•N=Si2 center near the interface of Si4O5N2 on Si(001), in the amorphous Si4O5N2, 4.5 Å away from interface 2 by HISS (remark: one site in one model; one charge is only metastable; the same calculation in HSE06 missed its lab check) => E(0/-1) − EV, with EV of Si -0.05 eV
interfacial O vacancy in the SiO2/Si(001) model 3, at a depth of 5.6 Å in amorphous SiO2 from interface 1, 2-fold coordinated by Si by HISS (remark: one site in one model; a metastable level in HSE06; not converged with the cell's size; the same calculation in HSE06 missed its lab check) => E(+2/+1) − EV, with EV of Si 0.22 eV
an N vacancy near the interface of Si2N2O on Si(001), 0.4 Å into the Si from interface 2, at a site bonded to 3 Si by HISS (remark: one site in one model; one charge is only metastable; the carrier is trapped on other atoms nearby; the same calculation in HSE06 missed its lab check) => E(+3/+2) − EV, with EV of Si -0.69 eV, E(+2/+1) − EV, with EV of Si -0.16 eV
near-interface O vacancy in HfO2/Si(001), 0.3 Å into the amorphous HfO2 from interface 1, the upper (001) face of Si against HfO2 by HISS (remark: one site in one model; one charge is only metastable; the defect moves or rebonds away from this site; a nearby site is lower; a lower structure may be missing; the same calculation in HSE06 missed its lab check) => E(+2/0) − EV, with EV of Si -0.05 eV
interstitial H near the strained-Si0.75Ge0.25/Si(001) interface (pseudomorphic), 8.3 Å deep in Si0.75Ge0.25 from interface 1, bonded to 2 Si in the +1 charge state and to 1 Si in the -1 state by hybrid DFT (HSE06) (remark: one site in one model; a metastable level; this method missed its lab check) => E(0/-1) − EV, with EV of Si 0.48 eV, distance of the (0/-1) trap level below EC of Si 0.65 eV
•N=Si2 center near the interface of Si3N4 on Si(001), in the amorphous Si3N4, 4.4 Å away from interface 1 by HISS (remark: one site in one model; the glass itself may hold the carrier; the same calculation in HSE06 missed its lab check) => E(0/-1) − EV, with EV of Si 0.10 eV
interstitial H near the interface of HfO2/SiO2 on Si(110), 2.7 Å into the amorphous SiO2 from interface 4, the lower (110) face of Si against SiO2, bonded to 1 O at charge +1, bonded to 1 H at charge -1 by hybrid DFT (HSE06) (remark: one site in one model; the defect moves or rebonds away from this site; its depth differs with its charge; this method missed its lab check) => E(+1/-1) − EV, with EV of Si 0.86 eV, distance of the (+1/-1) trap level below EC of Si 0.27 eV, defect level (+1/-1) above EV of a-HfO2 3.44 eV, trap depth below the conduction band of amorphous HfO2, +1/-1 transition 2.11 eV, defect level (+1/-1) above EV of a-SiO2 4.28 eV, trap depth below the conduction band of amorphous SiO2, +1/-1 transition 3.20 eV
an O vacancy near the interface of Hf0.5Zr0.5O2/SiO2 on Si(001), 2.3 Å into the amorphous SiO2 from interface 3, the second interface of SiO2 with Hf0.5Zr0.5O2, at a site bonded to 2 Si by hybrid DFT (HSE06) (remark: one site in one model; a metastable level; includes a wider rearrangement of the stack; not converged with the cell's size; this method missed its lab check) => E(+2/+1) − EV, with EV of Si 1.02 eV, distance of the (+2/+1) trap level below EC of Si 0.11 eV, defect level (+2/+1) above EV of a-Hf0.5Zr0.5O2 4.31 eV, trap depth below the conduction band of amorphous Hf0.5Zr0.5O2, +2/+1 transition 1.00 eV, defect level (+2/+1) above EV of a-SiO2 4.84 eV, trap depth below the conduction band of amorphous SiO2, +2/+1 transition 2.63 eV